{"formula": "Si4C3Ge", "sg": "Amm2", "case": "neutral Ge_i, 48 atoms per supercell", "xc": "GGA-PBEsol", "N(E) within ~0.4 eV of EF [states/eV per atom]": 0.106}
{"formula": "Sr2ZrRuO6", "sg": "I4/m", "xc": "MACE-MPA-0 (machine-learned potential)", "maximum zone-centre vibrational frequency of the computational cell [cm-1]": 720.3}
{"formula": "WSSe", "case": "neutral V_Se in a sheet, 36-atom simulation cell, biaxially strained in-plane by -1%, relative to the pure elements", "xc": "DFT-LDA", "remark": "doubtful: it includes the strain energy of another functional's geometry", "ΔEf [eV]": 2.78}
{"formula": "(110) AlN surface", "sg": "Fm-3m", "case": "film 8.6 angstroms in thickness", "xc": "GGA-PBEsol", "E_surf [J m-2]": 3.45}
{"formula": "(010) In3GaAlP5 surface", "sg": "Imm2", "case": "film 4.0 angstroms in thickness", "xc": "GGA-PBEsol", "E_vac − E_VBM [eV]": 5.40}
{"formula": "(10-10) TiNbC2 surface", "sg": "R-3m", "case": "film 5.4 angstroms in thickness", "xc": "GGA-PBE", "N(E) within ~0.2 eV of EF [states/eV per atom]": 0.624}
{"formula": "θ-Al2O3", "sg": "C2/m", "case": "neutral V_O (site 1 of 3), 30-atom supercell, Al-rich conditions", "xc": "GGA-PBEsol", "ΔEf [eV]": 1.42}
{"formula": "Mn3PdTe4", "sg": "C2/m", "case": "Cd_Mn (next to 2 Mn and 6 Te), 1 in every 12 substituted", "xc": "GGA-PBE", "ΔE_sub [eV]": 0.20}
{"formula": "TaSn3Se8", "sg": "C2/m", "case": "freestanding sheet, layer count 1", "xc": "rev-vdW-DF2", "remark": "doubtful", "N(E) within ~0.2 eV of EF [states/eV per atom]": 0.249}
{"formula": "(110) CuSe surface", "sg": "F-43m", "case": "film 3.8 angstroms in thickness", "xc": "GGA-PBEsol", "N(E) within ~0.2 eV of EF [states/eV per atom]": 1.063}
{"formula": "InGaSe2", "sg": "R3m", "xc": "PBE+D3(BJ)", "lattice parameter along the a axis [Å]": 3.897, "lattice constant c [Å]": 24.46, "crystal density [g/cc]": 5.303, "mean nearest-neighbor separation [Å]": 2.572, "mean interlayer distance [Å]": 8.153}
{"formula": "Ta", "sg": "Im-3m", "case": "W_Ta, 1 in every 32 substituted", "xc": "revPBE", "remark": "doubtful: it includes the strain energy of another functional's geometry", "ΔE_sub [eV]": -0.20}